First-principles data

r²SCAN+SOC run on Ag3Cu2Al2 (R3m), (11-20) surface, 5.6 Å film (remark: doubtful: it includes the strain energy of another functional's geometry) finished: surface energy σ = 1.09 J/m^2
HSE06 run on hexagonal Zr3Hf3Ge2P (P-62m) finished: D(E) averaged from about 0.4 eV below to about 0.4 eV above EF = 0.256 states/eV per atom
PBEsol run on orthorhombic YSc2InN4 (Cmmm), V_{In}[0] center, 32-atom cell, from the pure elements (remark: doubtful) finished: defect formation energy = 5.42 eV
r2SCAN run on LaPd2Sn2 (C2/m), (010) surface, 10.2 Å film finished: work function φ = 3.86 eV
rVV10 run on trigonal HgP2 (P-3m1) finished: D(E) averaged from about 0.4 eV below to about 0.4 eV above EF = 0.049 states/eV per atom
optB88-vdW run on Nb5Pd4As4, (110) film, about 7 Å thick finished: work function φ = 4.42 eV
rev-vdW-DF2 run on triclinic NbPtS2TeSe (P1) (remark: doubtful: it relaxed to a cell whose proportions differ from the given one's by over 8%) finished: V/N = 21.6 Å^3/atom
HSEsol run on KCl3 (P-1), (001) surface, 7.6 Å film finished: calculated band gap = 4.08 eV
HSE06 run on triclinic Hg2Zn5S6Se (P1), V_{Hg}[0] center (next to 4 S), 28-atom cell (remark: doubtful: the run may have ended in a false, metastable or unconverged electronic or spin state) finished: calculated max. energy gap near EF = 2.038 eV, calculated highest occupied to lowest unoccupied eigenvalue gap = 0.000 eV
HSE06 run on D022 VPt3 (I4/mmm), Sc substituting for Pt (site 2 of 2), 1 in 27 finished: D(E) averaged from about 0.4 eV below to about 0.4 eV above EF = 0.531 states/eV per atom, spin polarisation near the Fermi level = 32.43 %, net magnetic moment of the simulation cell (spin only) = 12.89 μ_B, highest spin moment of any atom = 1.899 μ_B
HSEsol run on triclinic Ru2TaNbC3 (P-1) finished: D(E) averaged from about 0.4 eV below to about 0.4 eV above EF = 0.282 states/eV per atom
r2SCAN run on tetragonal Mg7InSn2 (I4/mmm), Mg_{Sn}[0] center, 30-atom cell finished: avg. 1NN radial relaxation around the defect (+ outward, − inward) = -0.031 Å, maximum atomic displacement in the host lattice = 0.168 Å
PBEsol run on tetragonal HoBi2O4Cl (P4/mmm), Sc_{Ho} center, 1 in 4 finished: lattice parameter along the a axis = 3.823 Å, c = 8.799 Å, mean dopant-site bond length (CN = 8) = 2.271 Å, relative change in mean atomic volume = -1.332 %
r2SCAN run on monoclinic Fe5Ni6Si (C2/m), V_{Ni}[0] center (next to 6 Fe, 4 Ni and 2 Si), 24-atom cell, from the pure elements finished: defect formation energy = 1.70 eV
HSE06 run on Y6SbTe3S2 (C2/m), (010) surface, 12.3 Å film finished: D(E) averaged from about 0.2 eV below to about 0.2 eV above EF = 0.428 states/eV per atom
r2SCAN run on tetragonal CoPtCu2 (P4mm) finished: longitudinal acoustic velocity (polycrystalline average) = 4.709 km/s, S-wave velocity of the polycrystalline material = 2.370 km/s, Debye temperature from elastic wave velocities = 341.4 K
r2SCAN run on monoclinic Ga6AlSb7 (Cm), Sb_{Ga}[0] center (site 4 of 6), 42-atom cell (remark: doubtful) finished: net magnetic moment of the simulation cell (spin only) = 0.433 μ_B, highest spin moment of any atom = 0.057 μ_B
SevenNet-0 (machine-learned potential) run on cubic BaTaO3 (Pm-3m) finished: V/N = 14.2 Å^3/atom
rMS-RPBEl run on Nb5Si3 (Fmmm), Sr substituting for Nb (site 1 of 3), 1 in 20 finished: D(E) averaged from about 0.4 eV below to about 0.4 eV above EF = 0.421 states/eV per atom
PBEsol run on (110)-oriented tetragonal Pt4Ni surface (I4/m), 12.9 Å film finished: magnetic moment per atom = 0.24 Bohr magnetons per atom
PET-OMAD-S (machine-learned potential) run on (110)-oriented tetragonal MgPt8 surface (I4/mmm), 5.9 Å film finished: surface energy σ = 2.01 J/m^2
HSE06 run on Mn3Sn, (10-10) film, about 9 Å thick, with Ge for the outermost Sn (remark: doubtful: the result may owe much to the strain of another method's geometry) finished: work function φ = 4.21 eV
BEEF-vdW run on orthorhombic Y3AuZn2AlGa2 (Amm2) finished: formation enthalpy = -0.57 eV per atom
PBEsol run on (010)-oriented orthorhombic Mg5Rh6Te surface (Cmmm), 19.7 Å film finished: work function φ = 4.25 eV